r²SCAN run on Pd2InSn (P4/mmm) finished: volumetric mass density = 10.32 g cm⁻³, mean distance to the closest neighbouring atom = 2.844 angstrom, cell length a = 3.308 angstrom, unit-cell parameter c = 6.562 angstrom, Sn-site bond length averaged over the 8 nearest neighbours = 2.883 angstrom
r²SCAN run on Cs₂KRbPt₂C₄ (No. 8) (remark: doubtful) finished: effective mass of electrons = 0.35 m_0
r²SCAN run on Hg5Se4Te (R3m), +2.4% uniaxial strain along [0001] finished: cell length a = 4.395 angstrom, unit-cell parameter c = 55.55 angstrom, volumetric mass density = 7.753 g cm⁻³, mean distance to the closest neighbouring atom = 2.700 angstrom, min. Se–1NN distance = 2.665 angstrom, longest Se bond length in the first coordination shell = 2.706 angstrom
SevenNet-l3i5 (machine-learned potential) run on Fe2RuIn3 (P4/mmm) finished: C44 = 43.04 GPa, ν_VRH = 0.381, longitudinal acoustic velocity (polycrystalline average) = 4.030 km/s, v_t (polycrystal) = 1.768 km/s, Debye temperature derived from elastic moduli = 233.2 K
PBEsol run on FeCdSn₂SbAs₃ (No. 8) (remark: not the ground state) finished: formation energy per atom = 0.1 eV per atom
r²SCAN run on Sr6Mg3Zn2Cu (Cmmm) finished: DOS near E_F (about ±0.4 eV) = 0.776 states/eV per atom, highest zone-center phonon frequency of the computed cell = 166.8 1/cm, energy relative to the composition-weighted average of Sr₂MgZn and Sr₂MgCu in their P4/mmm forms = 2.609 meV atom⁻¹
PBEsol run on B1 indium(III) nitride, +3% [110] uniaxial strain finished: lowest ω_opt(Γ) (< 0 if imaginary) = 216.8 1/cm
HSE06 run on MgZrN₂ (No. 166), at a pressure of 5 GPa finished: theoretical band gap = 2.0 eV
HSE06 run on CuGaSn (No. 216) finished: theoretical band gap = 0.0 eV
HSE06 run on La₂ZnO₂ (No. 139) finished: bulk modulus K = 58 GPa
PBEsol run on Ga₃Al₂P₃N₂ (No. 160) finished: bulk modulus K = 106 GPa
HSE06 run on Mg₃ZnO₄ (No. 221) finished: theoretical band gap = 4.2 eV
PET-MAD-S 1.6 (machine-learned potential) run on Sr₂PbS₄ (No. 11) finished: cell volume per atom = 28 Å³ per atom
LDA run on BaSI (No. 71) finished: m_h* (harmonic average over directions) = 2.931 m_0
PBEsol run on Ba2IrBiO6 (P-1) finished: cell volume per atom = 15 Å³ per atom
PET-OMAD-S (machine-learned potential) run on MgZnIn₄O₈ (No. 216), -0.75% [111] uniaxial strain finished: directionally averaged lattice thermal conductivity κ_L at 300 K = 15.55 W/mK, κ_L (⊥ c, 300 K) = 15.76 W/mK, c-axis component of the lattice thermal conductivity tensor at 300 K = 15.12 W/mK, lattice thermal conductivity (κ_xx + κ_yy + κ_zz)/3 at 300 K with one isotope per element = 15.67 W/mK
SevenNet-l3i5 (machine-learned potential) run on Sn₂GeSi (No. 187) (remark: without LO-TO splitting) finished: maximum zone-center phonon frequency (no LO-TO splitting) = 397 1/cm
r²SCAN run on SnGe₂N₄ (No. 74) (remark: without LO-TO splitting) finished: maximum zone-center phonon frequency (no LO-TO splitting) = 802 1/cm
MACE-MPA-0 (machine-learned potential) run on Ti₂ZrZn (No. 99) finished: C44 = 70.16 GPa, ν_VRH = 0.340, longitudinal acoustic velocity (polycrystalline average) = 5.033 km/s, v_t (polycrystal) = 2.480 km/s, Debye temperature derived from elastic moduli = 316.7 K
r²SCAN run on MgSc₂Ga (No. 123) (remark: doubtful: two programs disagree under PBEsol) finished: ω_p ∥ c = 3.746 eV
HSE06 run on RhPtAl₂ (No. 47) (remark: doubtful: it includes the strain energy of another functional's geometry) finished: total energy with respect to the I4/mmm structure = 11.32 meV atom⁻¹
r²SCAN run on TiAgAl₅ (No. 123) finished: volumetric mass density = 4.070 g cm⁻³, mean distance to the closest neighbouring atom = 2.697 angstrom, cell length a = 3.962 angstrom, unit-cell parameter c = 7.553 angstrom, Ag-site bond length averaged over the 8 nearest neighbours = 2.656 angstrom
PBEsol run on Ti2CuC (P63/mmc) finished: lowest ω_opt(Γ) (< 0 if imaginary) = 27.24 1/cm
LDA run on HgMg3TeSe3 (Amm2) finished: theoretical band gap = 0.7 eV